Compound  Space group  Theory  Result
Al<sub>5</sub>Ag<sub>5</sub>Ba<sub>2</sub>  Amm2  DFT-r2SCAN  average partial charge on barium by Bader partitioning 1.24 e; average partial charge on silver by Bader partitioning -1.24 e; average partial charge on aluminum by Bader partitioning 0.74 e
Nb<sub>4</sub>GeC<sub>3</sub>  P6<sub>3</sub>/mmc  DFT-r2SCAN  interband contribution to ε<sub>2</sub> at 0.5 eV 72; interband contribution to ε<sub>2</sub> at 0.75 eV 37; interband contribution to ε<sub>2</sub> at 1 eV 27; interband contribution to ε<sub>2</sub> at 1.25 eV 42; interband contribution to ε<sub>2</sub> at 1.5 eV 46; interband contribution to ε<sub>2</sub> at 2 eV 26
Ir<sub>7</sub>Lu<sub>4</sub>Ge<sub>6</sub>  Im-3m  DFT-r2SCAN  wavelength of the reflectance dip 400 nm; reflectance R(λ<sub>dip</sub>) 48 %
Bi2CuTiO6  P21/c  DFT-r2SCAN  electron effective mass 18.00 mₑ